ωB97X-D3(BJ) predicts that the reactant complex (RC) of the protolysis AlH(CH3)Cl(g) + HCl(g) → AlHCl2(g) + CH4(g) (singlet spin state) has a H-C distance (bond that the reaction forms) of 3.96 Å and a H-C Mayer bond order (bond that the reaction forms) of 0.00.
ωB97X-D3(BJ) predicts that the product complex of the gas-phase protolysis Rh(CH2CHCHCH2)Cp + HI → Rh(CH2CHCHCH2)I + CpH (singlet spin state) has a H-C distance (bond that the reaction forms) of 1.10 Å and a H-C Mayer bond order (bond that the reaction forms) of 0.95.
ωB97X-D3(BJ) gives the transition state of the gas-phase protolysis Ru(MeCp)2 + N2H4 → Ru(NH2NH)(MeCp) + MeCpH (singlet path; MeCpH: 1-methylcyclopentadiene) a H-C distance (forming bond) of 1.41 Å and a H-C Mayer bond order (forming bond) of 0.53.
ωB97X-D3(BJ) predicts that the gas-phase TS for protolytic formation of Ta(CH3)Cl2F2 from Ta(CH3)2Cl2F and HF with release of CH4 (S = 0 pathway) has a H-C distance (forming bond) of 1.47 Å and a H-C Mayer bond order (forming bond) of 0.31.
ωB97X-D3(BJ) predicts that the reactant complex (RC) of the protolysis Al(C2H5)2(OH)(g) + H2O(g) → Al(C2H5)(OH)2(g) + C2H6(g) (singlet spin state) has a H-C distance (bond that the reaction forms) of 2.94 Å and a H-C Mayer bond order (bond that the reaction forms) of 0.00.
ωB97X-D3(BJ) predicts that the gas-phase protolysis NiCp(NO) + HCOOH → Ni(HCOO)(NO) + CpH has a H-C distance (new bond in the second product) of 1.11 Å and a H-C Mayer bond order (new bond in the second product) of 0.92.
ωB97X-D3(BJ) gives the transition state of the gas-phase protolysis Sn(CH3)3F + HF → Sn(CH3)2F2 + CH4 (singlet path) a H-C distance (forming bond) of 1.35 Å and a H-C Mayer bond order (forming bond) of 0.48.